First-principles data

Calculations on FeSi-type OsSi with HSEsol yield a theoretical bandgap energy of 1.14 eV. In experiments on it, the band gap is 0.34 eV (cubic).
With GGA-PBEsol, we obtain for ordered Sn₀.₁₂₅Si₀.₈₇₅C (Pm, No. 6) a harmonic average of the effective mass of holes over crystal directions of 0.646 m₀.
With PBE+U, we obtain for SrV₂AgO₆ (Cmmm, No. 65) a largest local spin magnetic moment μ_spin of 0.730 μB.
With PBE+D3, we obtain for t-Se (at 2 GPa) (remark: without LO-TO splitting) an ω_max(Γ) of 202 1/cm. In experiments on Se (trigonal, P3121) at ambient pressure, the highest zone-centre phonon is 237 cm⁻¹ (A1 Raman).